Formula, Space group, Case, Theory, Remark, Result
tetragonal NaSr2Y2Ge2O8(AsO4), #142, -, HSE, -, calculated Eg (direct) 4.96 eV; calculated band gap including spin-orbit coupling 4.96 eV; density 4.68 g/cm³; signed distance to the hull of all other phases (positive above) 19 meV per atom
wurtzite GaN, P63mc, -, DD-RSH-CAM with spin-orbit coupling, -, calculated energy by which the lowest direct gap exceeds the band gap with the DD-RSH-CAM functional 0.00 eV
FeSi-type RuSi, P213, anion: Si, r²SCAN, -, ΔE_rxn for hydrolytic decomposition yielding SiH4 -0.44 eV per H₂O
hexagonal LiCoP, #189, face: (0 0 1), r2SCAN+rVV10, -, relative area of the {0001} form in the equilibrium morphology 1 %
orthorhombic Na2O (sodium monoxide), #62, -, HSE, -, calculated Eg (direct) 3.49 eV
cubic perovskite AgMgF3, -, -, r2SCAN+rVV10, -, density 5.36 g/cm³; signed distance to the hull of all other phases (positive above) 15 meV per atom; cohesive energy of the solid 4.31 eV atom⁻¹
tetragonal YAgSe2, #113, -, HSE, -, calculated electronic band gap 1.83 eV
Pd5Tl3, Pbcm, -, r²SCAN, -, net magnetic moment μ 0.00 μ_B/atom
trigonal LaTiTaO6, #162, -, r²SCAN, -, bulk modulus K 130 GPa
monoclinic CuAlSi2N4, #7, (2 1 0) slab, r²SCAN, may be polar, E_surf 2.29 J m⁻²
monoclinic KTaW2Te3, #11, (1 0 -1) slab, r2SCAN+rVV10, -, E_surf 0.28 J m⁻²
hexagonal Ti3CrC4, #194, -, GGA-PBEsol, -, bulk modulus K 291 GPa
rhombohedral Zr2Ta2C3N, #166, -, r²SCAN, -, net magnetic moment μ 0.00 μ_B/atom
rhombohedral SiTe (silicon monotelluride), #160, -, rev-vdW-DF2, -, mean atomic volume 25.2 Å³ per atom
rhombohedral Ba4ZrO6, #167, substitutional K impurity at the Ba site (K_Ba), "the study of a defect (r2SCAN, against HSE06's band edges, with one trapped carrier's self-interaction removed)", -, ΔEf of the defect at midgap under optimal growth conditions for its formation -1.33 eV
rhombohedral Zr15WO9N16, #146, -, r²SCAN, -, density 5.99 g/cm³; cohesive energy of the solid 7.10 eV atom⁻¹
WMoTe4, Pmn21, -, r2SCAN+rVV10, -, density 8.35 g/cm³; signed distance to the hull of all other phases (positive above) 7 meV per atom; cohesive energy of the solid 4.27 eV atom⁻¹; density of states at the Fermi level 0.17 per eV per atom
tetragonal Mn3MoN4, #121, -, r²SCAN, -, maximum atomic magnetic moment μ_max 3.60 μB; Js 0.00 T; energy gain of the FM state over the most stable alternative spin configuration -388 meV per magnetic atom
monoclinic GeSiTe2Se2, #5, -, HSE, -, calculated electronic band gap 1.45 eV
monoclinic Y2Si2O7 (YPS), #15, -, r2SCAN+rVV10, -, E_f -3.46 eV atom⁻¹
monoclinic RbTa8B2Te8, #8, -, r²SCAN, -, net magnetic moment μ 0.00 μ_B/atom
rhombohedral Ba3Sr3Be2O8, #155, -, PBE0, -, net magnetic moment μ 0.00 μ_B/atom
tetragonal MgBeS2, #122, -, r2SCANh, -, net magnetic moment μ 0.00 μ_B/atom
monoclinic MnNi2, #12, (1 1 0) slab, r²SCAN, -, E_vac − EF 4.29 eV